Simulation summary

* Ru(0001), with a quarter layer of O in hcp hollows (2×2), I atom (bonded to Hf) of intact adsorbed HfI4, coverage 0.99 per nm²: RPBE ΔSCF on r2SCAN+rVV10 geometries (remark: its lab check passed, but had no case like this; partly dissociated, with a bond stretched by over 18%; a bond of the surface opens) I 3d5/2 BE (vs. EF, one-point calibration to experiment) 619.26 eV
* bare RuAl(110), I atom (in ISi; bonded to Si) of reacted SiI4 (split into ISi (on Ru) and 3 × I (on Ru)), coverage 1.00 per nm²: PBEsol ΔSCF on r2SCAN+rVV10 geometries (remark: its lab check passed, but had no case like this; other products may be lower; a charge-transfer final state, so the main line may lie higher) I 3d5/2 BE (vs. EF, one-point calibration to experiment) 619.66 eV